Computed values

orthorhombic Ag3Sn, (1 0 0) slab, thickness t = 12.2 Å by PBE => ⟨d_NN⟩ 2.989 Å, geometric slab thickness excluding atomic radii 9.986 Å, shortest interatomic distance 2.969 Å
NbVN2 [P-6m2, No. 187] by PBE => average DOS within approximately ±0.2 eV of the Fermi level 0.152 states/eV per atom, average band velocity magnitude at E_F 2.406 10⁵ m/s